DFT results

crystal; symmetry; system; method; remark; result
CuFeI4; C2; Ru atom occupying a Fe lattice site, 1-in-6 replacement; r²SCAN; doubtful: a missing or small moment may come from starting with too little spin, or none; average distance from the impurity site to the 4 nearest atoms 2.571 angstrom
SiC2N4; Pn-3m; Ag substituting for Si, 1 in 4; PBEsol; -; "average distance from the impurity site to the 4 nearest atoms 2.013 angstrom; volume change per atom -13.15 %"
SrCaCu2F8; I-4; Ga atom occupying a Cu lattice site (site 2 of 2), 1-in-8 replacement; r²SCAN; -; "average distance from the impurity site to the 4 nearest atoms 1.795 angstrom; volume change per atom -0.933 %"
In3Ga3PAs5; Cm; Ge atom occupying a Ga lattice site (site 2 of 3), dopant: Ge, 11.1%; r²SCAN; doubtful: the k-mesh, or the interpolation on it, may be too coarse; "average distance from the impurity site to the 4 nearest atoms 2.503 angstrom; volume change per atom 0.934 %"
Al6P5As; C222; Ge atom occupying an Al lattice site (next to 4 P), dopant: Ge, 4.17%; r²SCAN; doubtful: the k-mesh, or the interpolation on it, may be too coarse; "average distance from the impurity site to the 4 nearest atoms 2.373 angstrom; volume change per atom -0.344 %"
ZrNiInSe3; Cmcm; Co substituting for Ni, 1 in 6; r²SCAN; doubtful; average distance from the impurity site to the 4 nearest atoms 2.384 angstrom
6H-SiC; P63mc; S atom occupying a C lattice site (site 1 of 3), 1-in-24 replacement; r²SCAN; doubtful: the cell, or its vacuum, may be too small for this result; average distance from the impurity site to the 4 nearest atoms 2.269 angstrom
TlSe-type InGaTe2; I4/mcm; Ni atom occupying a Ga lattice site, 1-in-8 replacement; r²SCAN; doubtful: a reported test of magnetic order or of stability may not show what is said of it; average distance from the impurity site to the 4 nearest atoms 2.574 angstrom